Within r²SCAN+D3(BJ)-ATM, a (010)-oriented orthorhombic Al<sub>2</sub>VO<sub>5</sub> surface in Cmcm (9.3 Å slab) is found to have a net spin moment of 0.1 Bohr magnetons per atom.
Within r²SCAN, orthorhombic Ti<sub>3</sub>Ru<sub>3</sub>Ni<sub>2</sub>Al<sub>2</sub> in Amm2 is found to have a N(E) within ~0.2 eV of E<sub>F</sub> of 0.590 states/eV per atom.
a (11-20)-oriented rhombohedral Li<sub>3</sub>CuCl<sub>4</sub> surface in R3m (9.5 Å slab) was studied in HSE, where its ionization potential (IP) equals 6.1 eV.
The (11-20) surface of C40 TaSi2 in P6422 (10.3 Å film) was studied in LDA, where its N(E) within ~0.2 eV of E<sub>F</sub> equals 0.476 states/eV per atom.
Ti substituting for Hf in ScHfN2 in P4/mmm (1 in 8) was studied in HSE, where its energy of substitution equals 0.3 eV.
A neutral B interstitial in Pt3Cu4 in R3 (28-atom cell) was studied in GGA-PBEsol, where its N(E) within ~0.4 eV of E<sub>F</sub> equals 0.541 states/eV per atom.
A Zr dopant on a Sc site (ZrSc) in rhombohedral Sc<sub>2</sub>Hf<sub>2</sub>Co<sub>3</sub> in R-3m (site fraction 1/8) was studied in r²SCAN, where its energy of substitution equals 0.2 eV.
A freestanding sheet of monoclinic ruthenium diselenide (RuSe<sub>2</sub>) in C2/m (3-layer slab) was studied in PBEsol+DMFT, where its largest lasting magnetic moment of any d shell in the paramagnetic regime equals 0.073 Bohr magnetons and its largest instantaneous d-shell magnetic moment equals 1.487 Bohr magnetons.